Calculated properties

| Compound | Space group | System | Functional | Result |
|---|---|---|---|---|
| wurtzite InN | P63mc | +3% uniaxial strain along [0001] | DFT (PBE) | lowest ω_opt(Γ) (< 0 if imaginary) 83.17 1/cm |
| Ag3In | P-3m1 | - | PET-OMat-S (machine-learned potential) | lowest ω_opt(Γ) (< 0 if imaginary) 41.62 1/cm |
| MoCoSi2 | P4/mmm | - | DFT (PBE) | lowest ω_opt(Γ) (< 0 if imaginary) 125.9 1/cm |
| Li5NCl2 | R-3m, rhombohedral | +0.75% [1-100] uniaxial strain | DFT (PBEsol) | lowest ω_opt(Γ) (< 0 if imaginary) 102.9 1/cm; mean electronic dielectric constant ε_∞ 3.725; orientationally averaged refractive index in the long-wavelength limit 1.930 |
| LiBiTi2O6 | P4/mmm, tetragonal | - | DFT (PBE) | lowest ω_opt(Γ) (< 0 if imaginary) -226.7 1/cm |
| ZrNbIr2 | Amm2, orthorhombic | - | PET-OMat-S (machine-learned potential) | lowest ω_opt(Γ) (< 0 if imaginary) 89.39 1/cm |
| HfPd | Cmcm, orthorhombic | - | r2SCAN meta-GGA | lowest ω_opt(Γ) (< 0 if imaginary) 87.99 1/cm |
| PbCl2 | - | isolated sheet | PET-OMat-S (machine-learned potential) | lowest ω_opt(Γ) (< 0 if imaginary) 71.76 1/cm |